DFT results

HSE06 (relaxed in HSE06) gives N on O's site in amorphous InGaZnO4 (at an O site originally bonded to Ga at 1.88 Å, Zn at 2.06 Å, Ga at 2.15 Å, In at 2.18 Å) (remark: a learned potential made the glass; not checked against measurements, and a related check on crystals missed; one site in one model; may include the glass's own relaxation; includes a lasting rearrangement of the glass) a donor ionization energy (+/0) of 1.04 eV, an ε(+/-) − Ev of 1.38 eV and an ε(+/0) − Ev of 1.38 eV.
DFT (r2SCAN) gives F on O's site in amorphous In-Zn oxide (In:Zn = 1:2) (at an O site originally bonded to Zn at 1.86 Å, Zn at 1.90 Å, Zn at 1.90 Å) (remark: a learned potential made the glass; not checked against measurements; one site in one model; in a larger cell the conduction band may take its electrons) an Ec − ε(+/-) of -1.39 eV.
hybrid DFT (HSE06) predicts that Cl on O's site in amorphous In-Ga-Zn oxide (In:Ga:Zn = 2:2:1) (mean over sites) (remark: a learned potential made the glass; not checked against measurements; some of its traps are shallow in r2SCAN, and may ionise in a larger cell) has an Ec − ε(+/-) of -0.61 eV.
HSE06 (relaxed in HSE06) predicts that nitrogen incorporated in place of oxygen in an amorphous oxide of In, Ga and Zn in the atomic ratio 2:1:3 (at an O site with original bond lengths of 1.88 and 1.92 Å (Zn–O) and 2.04 Å (In–O)) (remark: a learned potential made the glass; not checked against measurements, and a related check on crystals missed; one site in one model) has an Ec − ε(0/-) of 0.17 eV and an acceptor ionization energy (0/-) of 2.15 eV.
HISS predicts that chlorine incorporated in place of oxygen in an amorphous oxide of In, Ga and Zn in the atomic ratio 1:3:6 (O site, original bond lengths 1.84 Å (Ga) and 1.99, 2.01, 2.07 Å (Zn)) (remark: a learned potential made the glass; not checked against measurements; one site in one model) has an Ec − ε(+/-) of -0.36 eV.
hybrid DFT (HSE06) predicts that V_O in amorphous Ga-Zn-O (Ga:Zn = 5:1 at. ratio) (number of atoms: 174, sample index: 2) (remark: a learned potential made the glass; not checked against measurements; the RPA puts such levels lower in energy) has a CTL (+2/0) depth from the CBM, most stable site at each charge of 0.28 eV.
HISS gives the O-site N dopant in a-Ga2O3 (O site, originally CN = 4 with r(O–Ga) = 1.86, 1.94, 2.05, 2.08 Å) (remark: a learned potential made the glass; not checked against measurements, and a related check on crystals missed; a single hole may be bound too weakly; one site in one model) a donor ionization energy (+/0) of 1.64 eV, an Ec − ε(0/-) of 2.00 eV, an ε(+/0) − Ev of 3.04 eV and an acceptor ionization energy (0/-) of 2.68 eV.
DD-PBE0 gives self-localized holes in the peroxide configuration (q = +2) in an amorphous In-Ga-O network with 2 In to every 1 Ga (on atoms within a few angstroms of one oxygen site at the valence band top, originally bonded to gallium at 1.88 Å and indium at 2.09 and 2.55 Å) (remark: a learned potential made the glass; not checked against measurements, and a related check on crystals missed; one site in one model) an Ec − ε(2+/0) of 1.48 eV and an ε(2+/0) − Ev of 1.62 eV.
DD-PBE0 gives V_O in amorphous In-Ga-O (In:Ga = 3:1 at. ratio) (number of atoms: 180, sample index: 2) (remark: a learned potential made the glass; not checked against measurements) a CTL (+2/0) depth from the CBM, most stable site at each charge of -0.25 eV.
HSE06 (relaxed in HSE06) gives fluorine incorporated in place of oxygen in an amorphous oxide of In, Ga and Zn in the atomic ratio 2:3:1 (at the oxygen site bound to gallium at 1.94 and 2.06 Å and to indium at 2.23 and 2.37 Å prior to defect formation) (remark: a learned potential made the glass; not checked against measurements; one site in one model) an Ec − ε(+/-) of -0.77 eV.
DFT (r2SCAN) gives an interstitial O2 molecule in amorphous In-Ga-Zn oxide (In:Ga:Zn = 3:1:2) (at a site beside a void where it rests at charge 0 as a triplet O2 molecule, with O bonded to no metal, and O bonded to no metal) (remark: a learned potential made the glass; not checked against measurements, and a related check on crystals missed; one site in one model; includes a lasting rearrangement of the glass) an Ec − ε(0/2-) of 0.01 eV and an Ec − ε(-/2-) of 0.10 eV.
HISS predicts that N on O's site in amorphous In-Zn oxide (In:Zn = 1:1) (at an O site originally bonded to Zn at 1.92 Å, Zn at 1.96 Å, Zn at 2.04 Å, In at 2.21 Å) (remark: a learned potential made the glass; not checked against measurements, and a related check on crystals missed; a single hole may be bound too weakly; one site in one model; includes a lasting rearrangement of the glass) has a donor ionization energy (+/0) of 0.20 eV and an ε(+/0) − Ev of 2.65 eV.